First-principles data

Calculations on a surface Ru atom (bonded to 6 Al and 4 Ru, and to N of the adsorbate; 0.2 Å above the adsorbate-free surface's top heavy atom) beside intact adsorbed MeNH2 on bare RuAl(110) (coverage 1.00 per nm²) with r2SCAN+rVV10 yield a shortest Ru–Al bond of 2.58 angstrom, a maximum Ru–Al bond length of 2.67 angstrom, a shortest Ru–Ru bond length of 3.00 angstrom, a longest Ru–Ru bond length of 3.08 angstrom and a ruthenium–nitrogen bond distance to the adsorbate of 2.22 angstrom.